Computed values

Al2 N1 O3 Sc1 (R3m, No. 160) / DFT-r2SCAN / enthalpy of formation -2.99 eV per atom